DFT results

single Ir atom adsorbed on clean GaN(10-10) by rev-vdW-DF2 (remark: the same calculation in r2SCAN+rVV10 missed its lab check on metal adatoms) → energy of adsorption from the free atom (negative for stable adsorption) -3.960 eV
p(2×2) asymmetric-dimer reconstruction of clean Si(100), C atom (bonded to H, N and 2 C; one of 2 alike) of intact adsorbed SiH3(NiPr2), at a coverage of 0.85/nm² by r2SCAN ΔSCF on r2SCAN+rVV10 geometries (remark: not checked against measurements; at best metastable, as a reacted form is lower) → core-level C 1s binding-energy shift (relative to C bonded to H, N and 2 C in gaseous SiH3(NiPr2)) -0.23 eV, initial-state part of the C 1s shift (relative to C bonded to H, N and 2 C in gaseous SiH3(NiPr2)) 1.20 eV, final-state (screening) part of the C 1s shift (relative to C bonded to H, N and 2 C in gaseous SiH3(NiPr2)) -1.43 eV
Ge (Fd-3m) with Te on 0.781% of the Ge sites (3.4×10²⁰ cm⁻³), periodic array of neutral dopants, at the undoped r2SCAN lattice, no spin-orbit coupling, conduction band edge taken at L by HSE06 on r2SCAN geometries (remark: not checked against measurements; dopant states pin the Fermi level, so the carrier count is an estimate) → VBM energy of the doped crystal relative to the pristine VBM, after alignment at the host cores -0.058 eV, spectral weight PKm(k) of the valence band edge state 98 %, Te contribution to the valence band maximum 1.0 %, ΔEC on doping (host-core aligned) -0.108 eV, unfolded weight at the conduction band edge Ec 91 %, Te contribution to the conduction band minimum 2.1 %
YAG (yttrium aluminum garnet), sulfur incorporated on the oxygen sublattice (S_O) by DD-RSH-CAM (remark: the host's gap may be too wide) → trap level Et − Ev (4+/2+) 3.06 eV, trap depth Ec − Et (4+/2+) 5.03 eV, trap level Et − Ev (2+/0) 3.09 eV, trap depth Ec − Et (2+/0) 5.00 eV
bare (010) face of alpha-phase MoO3, ligand transfer O* + COF2 → O-COF* + F*, which hands F to a top Mo atom (originally bonded to 6 O), 1.29 nm² supercell by ωB97M-V//r2SCAN+rVV10 (remark: not checked against measurements; the slab may be too thin) → activation energy Ea, referenced to the adsorbed state 1.86 eV, transition-state energy relative to the separated reactants 1.58 eV, activation barrier in the reverse direction 1.18 eV, effective barrier, defined as the largest rise from any state to a later state 1.86 eV
elementary step Al(CH3)Cl* + * → Al(CH3)* + Cl* on θ-CuAl2(001) with Al termination by harmonic transition-state theory on rev-vdW-DF2 (remark: this method missed its lab check on barriers) → lg(k_fwd/s⁻¹) at 200 °C 8.7, lg(k_fwd/s⁻¹) at 300 °C 9.4, lg(k_fwd/s⁻¹) at 400 °C 10.0, common logarithm of the rate constant of the back reaction in s⁻¹ per site, at 300 °C and unit coverages 10.6
gas-phase dissociation tBuNHNH2⁺ → (CH3)3CNNH2 + H⁺, parent molecule: tert-butylhydrazine by ωB97M-V//ωB97X-D3(BJ) (remark: not checked against measurements) → dissociation energy D_0 9.62 eV
gaseous AlH3, name: aluminium trihydride by binary-encounter-Bethe (BEB) theory on Hartree-Fock orbitals with an ωB97M-V threshold (remark: not checked against measurements) → maximum of the total ionization cross section σ_ion(E) for electron collisions 4.81 Å², electron ionization (EI) cross-section peak energy 54 eV
amorphous InGaZnO4 generated with a cooling rate of 270 K/ps, O atom (bonded to 2 Ga and 1 Zn; 2.94 Å from the defect) at interstitial H (charge -1; as a hydroxyl; nearest metals Ga at 2.3 Å, Ga at 2.6 Å, In at 2.9 Å, Ga at 2.9 Å and Zn at 3.0 Å) by HSE06 on r2SCAN geometries (remark: such values missed their lab check; a learned potential made the glass; metals trap two of the electrons, and in HSE06 such forms are almost never as stable as charge +1; includes a lasting rearrangement of the glass) → nuclear quadrupole coupling constant C_Q of ¹⁷O -4.29 MHz
gas-phase dissociation Sb(vinyl)3 → Sb(vinyl)2 + C2H3 by PBE0-D3(BJ)//ωB97X-D3(BJ) (remark: not checked against measurements) → bond strength (BDE, 0 K) 2.60 eV
slab of hexagonal wurtzite Al0.67Sc0.33N(0001) in contact on both sides with the (0001) surface of short-circuited ruthenium electrodes, film thickness 6 cation layers, ordered zigzag chains of the minor cation, hcp Ru constrained to the film's in-plane lattice, abrupt junctions, one domain by r2SCAN+rVV10 (remark: the same calculation in HSE06 missed its lab check; the film is so thin that its interfaces distort its middle) → n-type Schottky barrier with polarisation pointing away from the interface 1.28 eV, electron Schottky barrier height with polarization pointing toward the interface 1.78 eV, Φp (P pointing away from the interface) 1.96 eV, hole Schottky barrier height with polarization pointing toward the interface 1.46 eV
a free-standing (100) film of 6 cation layers cut from polar orthorhombic (Pca21) Hf0.5Zr0.5O2, polar axis c, Hf and Zr in alternate planes, 1×2 cell, bare, doped with 1 Si for Hf per 51 Å² cell, dopants in the second cation layer at the face with the lower vacuum level before doping by PBEsol on r2SCAN+rVV10 geometries (remark: not checked against measurements; the doped film is only metastable) → solution energy with α-cristobalite consumed and monoclinic HfO2 released 0.324 eV per Si, doping-induced change in the work function difference between faces (initially higher vacuum-level face minus initially lower) -0.06 eV
wurtzite Al0.67Sc0.33N with Zn on 12.5% of the cation sites and compensating vacancies on 4.17% of the N sites, stress-free, one quasi-random Al26Sc16Zn6N46 cell by r2SCAN+rVV10 → average Born effective charge of N perpendicular to the c axis -2.75 e, mean transverse (Born) effective charge Z*T of N for displacement and polarization along c -2.92 e
single H substituting for one O in amorphous In–Ga oxide of composition In:Ga = 1:2, q = -1, H–Ga = 1.56 Å, nearest O at 2.56 Å from H by r²SCAN (remark: a learned potential made the glass; this method's wavenumbers just missed their lab check) → highest hydrogen mode frequency, harmonic 1922 cm⁻¹, Bader charge on H -0.42 e
Si-terminated bare CoSi2(111) surface (outermost trilayer Si-Co-Si), surface Co atom (bonded to 7 Si, and to C of the adsorbate; 0.4 Å below the adsorbate-free surface's top heavy atom) beside intact adsorbed CF2, at a coverage of 0.91/nm² by RPBE ΔSCF on r2SCAN+rVV10 geometries (remark: its lab check passed, but had no case like this; its calibration, in a metal, may not carry over; at best metastable, as a reacted form is lower) → Co 2p3/2 BE (vs. EF, one-point calibration to experiment) 778.56 eV
gas-phase addition reaction Ir[MeC(NMe)2](CO)2 + NH3 → IrH[MeC(NMe)2](NH2)(CO)2, Me-amd: N,N'-dimethylacetamidinate by r2SCAN-D4//ωB97X-D3(BJ) (remark: the same calculation in ωB97M-V missed its lab check on activation energies) → activation enthalpy at 298 K relative to the separated reactants on the singlet surface 127.9 kJ/mol